An In atom (with a share of the trapped electrons; neighbours O at 2.14, 2.15 and 2.20 Å; nearest metal Zn at 2.71 Å; 1.45 Å from the defect) at an O vacancy (charge 0; the missing O was bonded to 1 In and 3 Zn; nearest metals In at 1.5 Å, Zn at 1.9 Å, Zn at 2.2 Å, Zn at 2.9 Å and Zn at 3.3 Å) in non-crystalline In-Zn oxide of metal composition In:Zn = 1:1 was studied in LAK ΔSCF on r2SCAN geometries (remark: not checked against measurements; a learned potential made the glass), where its In 3d binding energy relative to the average for indium in the defect-free film equals -0.29 eV.
Within HSE06 ΔSCF on r2SCAN geometries, a metal with a share of the trapped electrons at an O vacancy (charge 0) in non-crystalline In-Zn oxide of metal composition In:Zn = 1:2 (remark: not checked against measurements; a learned potential made the glass; some sites may ionize in a larger cell; some sites aren't minima in HSE06; some sites include a lasting rearrangement of the glass) is found to have an In 3d XPS binding-energy shift from the element's average in the defect-free film (mean over the 5 sites 5-fold coordinated by O) of -0.49 eV, an average Zn 2p chemical shift at 23 zinc sites from the mean zinc binding energy in the defect-free film of 0.04 eV, a minimum Zn 2p core-level shift (CLS) across 23 Zn sites, referenced to the mean Zn binding energy in the defect-free film of -0.28 eV, a Zn 2p BE shift vs. the defect-free film's Zn mean (highest of 23 sites occupied by Zn) of 0.62 eV, a Zn 2p binding energy shift scatter (1σ, 23 sites where the selected atom is Zn) of 0.24 eV and a Zn 2p XPS binding-energy shift from the element's average in the defect-free film (mean over the 3 sites 2-fold coordinated by O) of 0.19 eV.
An In atom (neighbours O at 2.06, 2.09, 2.17, 2.17 and 2.23 Å; nearest metal In at 3.09 Å; 2.61 Å from the defect) at an O vacancy (charge +2; the missing O was bonded to 3 In and 1 Ga; nearest metals In at 2.4 Å, In at 2.4 Å, Ga at 2.5 Å, In at 2.6 Å and Ga at 3.1 Å) in non-crystalline In-Ga oxide of metal composition In:Ga = 1:1 was studied in HSE06 ΔSCF on r2SCAN geometries (remark: not checked against measurements; a learned potential made the glass; includes a lasting rearrangement of the glass; without the cell's charged background, about 0.2 eV higher per unit of positive charge), where its In 3d binding energy relative to the average for indium in the defect-free film equals 0.22 eV.
Within r2SCAN ΔSCF, a metal with a share of the trapped electrons at an O vacancy holding one H (charge -1; with two electrons trapped on metals) in amorphous In-Ga-Zn-O (In:Ga:Zn = 3:2:1) (remark: not checked against measurements; a learned potential made the glass; without the cell's charged background, about 0.2 eV higher per unit of positive charge; most sites may ionize in a larger cell; some sites include a lasting rearrangement of the glass; most sites are probably less stable than at charge +1) is found to have a minimum In 3d core-level shift (CLS) across 39 In sites, referenced to the mean In binding energy in the defect-free film of -1.01 eV, an In 3d BE shift vs. the defect-free film's In mean (highest of 39 sites occupied by In) of 0.00 eV, an In 3d XPS binding-energy shift from the element's average in the defect-free film (mean over the 10 sites 3-fold coordinated by O) of -0.45 eV, an In 3d XPS binding-energy shift from the element's average in the defect-free film (mean over the 14 sites 4-fold coordinated by O) of -0.43 eV, a ΔEB(In 3d) averaged over the 3 sites with a first coordination shell of 4 O and 1 H, measured from the mean In value in the film without defects of -0.35 eV and an In 3d XPS binding-energy shift from the element's average in the defect-free film (mean over the 10 sites 5-fold coordinated by O) of -0.47 eV.
Within HSE06 ΔSCF on r2SCAN geometries, an In atom (with a share of the trapped electrons; neighbours O at 2.14, 2.18, 2.23, 2.32 and 2.45 Å; nearest metal In at 3.03 Å; 2.69 Å from the defect) at interstitial H (charge -1; as a hydroxyl; nearest metals In at 2.6 Å, In at 2.7 Å, In at 2.7 Å, In at 3.0 Å and In at 3.1 Å) in non-crystalline In-Zn oxide of metal composition In:Zn = 5:1 (remark: not checked against measurements; a learned potential made the glass; it may ionize in a larger cell; metals trap two of the electrons, and in HSE06 such forms are almost never as stable as charge +1; includes a lasting rearrangement of the glass; without the cell's charged background, about 0.2 eV higher per unit of positive charge) is found to have an In 3d binding energy relative to the average for indium in the defect-free film of -0.65 eV.
An In atom (with a share of the trapped electrons; neighbours O at 2.16, 2.17, 2.30 and 2.36 Å; nearest metal Ga at 2.66 Å; 4.73 Å from the defect) at an O vacancy holding one H (charge -1; as H on metal; the missing O was bonded to 2 In and 1 Ga; nearest metals In at 2.0 Å, Ga at 2.2 Å, In at 2.3 Å, In at 3.4 Å and Ga at 3.6 Å) in amorphous In-Ga-Zn-O (In:Ga:Zn = 3:1:1) was studied in LAK ΔSCF on r2SCAN geometries (remark: not checked against measurements; a learned potential made the glass; metals trap two of the electrons, and in HSE06 such forms are almost never as stable as charge +1; without the cell's charged background, about 0.2 eV higher per unit of positive charge), where its In 3d binding energy relative to the average for indium in the defect-free film equals -0.13 eV.
An In atom (with a share of the trapped electrons; neighbours O at 2.11, 2.21, 2.21 and 2.57 Å; nearest metal Zn at 2.55 Å; 3.24 Å from the defect) at interstitial H (charge -1; as a hydroxyl; nearest metals Zn at 2.4 Å, Zn at 2.4 Å, Zn at 2.7 Å, Zn at 2.7 Å and Zn at 3.0 Å) in non-crystalline In-Zn oxide of metal composition In:Zn = 1:5 was studied in LAK ΔSCF on r2SCAN geometries (remark: not checked against measurements; a learned potential made the glass; it may ionize in a larger cell; metals trap two of the electrons, and in HSE06 such forms are almost never as stable as charge +1; includes a lasting rearrangement of the glass; without the cell's charged background, about 0.2 eV higher per unit of positive charge), where its In 3d binding energy relative to the average for indium in the defect-free film equals -0.34 eV.
Within r2SCAN ΔSCF, a metal with a share of the trapped electrons at an O vacancy (charge 0) in amorphous In-Zn oxide (In:Zn = 1:3) (remark: not checked against measurements; a learned potential made the glass; most sites may ionize in a larger cell; some sites include a lasting rearrangement of the glass) is found to have an In 3d XPS binding-energy shift from the element's average in the defect-free film (mean over the 5 sites 5-fold coordinated by O) of -0.31 eV.
Within HSE06 ΔSCF on r2SCAN geometries, an In atom (with a share of the trapped electrons; neighbours O at 2.15, 2.19, 2.22 and 2.33 Å; nearest metal Ga at 2.68 Å; 4.92 Å from the defect) at an O vacancy holding one H (charge -1; as H on metal; the missing O was bonded to 1 In, 2 Ga and 1 Zn; nearest metals Zn at 1.9 Å, Ga at 1.9 Å, In at 2.5 Å, Ga at 2.9 Å and Ga at 3.1 Å) in glassy InGaZnO₄ (remark: not checked against measurements; a learned potential made the glass; it may ionize in a larger cell; metals trap two of the electrons, and in HSE06 such forms are almost never as stable as charge +1; includes a lasting rearrangement of the glass; without the cell's charged background, about 0.2 eV higher per unit of positive charge) is found to have an In 3d binding energy relative to the average for indium in the defect-free film of -0.54 eV.
Within LAK ΔSCF on r2SCAN geometries, an In atom (with a share of the trapped electrons; neighbours O at 2.11, 2.14, 2.17 and 2.19 Å; nearest metal In at 2.92 Å; 4.39 Å from the defect) at interstitial H (charge -1; as a hydroxyl; nearest metals Zn at 2.5 Å, Zn at 2.6 Å, Zn at 2.6 Å, In at 2.7 Å and In at 2.8 Å) in non-crystalline In-Zn oxide of metal composition In:Zn = 2:1 (remark: not checked against measurements; a learned potential made the glass; it may ionize in a larger cell; metals trap two of the electrons, and in HSE06 such forms are almost never as stable as charge +1; without the cell's charged background, about 0.2 eV higher per unit of positive charge) is found to have an In 3d binding energy relative to the average for indium in the defect-free film of -0.22 eV.
In on Ga's site next to In on Ga's site in beta-Ga2O3 (C2/m) (charge 0, on the Ga site with 6 O at 1.94 to 2.07 Å, atom: In with 6 O at 2.07 to 2.21 Å, part of the defect) was studied in HSE06 ΔSCF on r2SCAN geometries (remark: such values missed their lab check, which had only other elements), where its In 3d XPS chemical shift vs. In on the Ga site (q = 0) equals 0.02 eV.
An In atom (with a share of the trapped electrons; neighbours O at 2.10, 2.10 and 2.17 Å; nearest metal Ga at 2.50 Å; 4.76 Å from the defect) at interstitial H (charge -1; as a hydroxyl; nearest metals Ga at 2.3 Å, Ga at 2.4 Å, Ga at 2.6 Å, Ga at 3.0 Å and In at 3.3 Å) in amorphous In-Ga oxide (In:Ga = 1:2) was studied in LAK ΔSCF on r2SCAN geometries (remark: not checked against measurements; a learned potential made the glass; metals trap two of the electrons, and in HSE06 such forms are almost never as stable as charge +1; without the cell's charged background, about 0.2 eV higher per unit of positive charge), where its In 3d binding energy relative to the average for indium in the defect-free film equals -0.13 eV.